When the (061) surface of Mn2BeB2 (Cmmm) is calculated with r2SCAN meta-GGA, the work function is 4.53 eV.